Simulation summary

free-standing (110) slab of cubic (Fm-3m) HfO$_2$ with 12 cation layers, unpassivated, symmetry enforced / r2SCAN+rVV10 (remark: this method missed its lab check; keeps its phase only while its symmetry is held) / relative change in interlayer spacing from the bulk value for cation layers 1 and 2 (layer 1 at the surface, mean of the two faces) -22.8 % / relative change in interlayer spacing from the bulk value for cation layers 2 and 3 (layer 1 at the surface, mean of the two faces) 14.7 % / relative change in interlayer spacing from the bulk value for cation layers 3 and 4 (layer 1 at the surface, mean of the two faces) -7.2 % / relative change in interlayer spacing from the bulk value for cation layers 4 and 5 (layer 1 at the surface, mean of the two faces) 4.3 % / relative change in interlayer spacing from the bulk value for cation layers 5 and 6 (layer 1 at the surface, mean of the two faces) -2.8 % / relative change in interlayer spacing from the bulk value for cation layers 6 and 7 (layer 1 at the surface, mean of the two faces) 2.3 %
isolated slab with 3 metal-atom layers built from bulk P42/nmc Hf$_{0.5}$Zr$_{0.5}$O$_2$ in the (110) orientation, 3.6 x 3.6 x 5.2 Å reference cell for hkl, interleaved Hf and Zr planes, uncovered surfaces / r2SCAN+rVV10 (remark: this method missed its lab check; the film left that phase as it relaxed, and what it became depends on the search) / relative change in interlayer spacing from the bulk value for cation layers 1 and 2 (layer 1 at the surface, mean of the two faces) 7.3 %